Calculated properties

intermetallic MnIn in P6/mmm, +2% uniaxial strain along [11-20]
functional: r2SCAN
total magnetic moment per atom: 1.84 Bohr magnetons per atom

La4Se3SCl4 in Pm
functional: PBEsol
enthalpy of formation: -2.28 eV/atom

intermetallic LiZrRhSn in F-43m, -2.25% biaxial strain in the (001) plane
functional: HSE06
computed minimum direct band gap: 2.275 eV

CaGe₃S₄ in Pm, +2.4% biaxial strain in the (010) plane
functional: r²SCANh
computed energy gap: 1.22 eV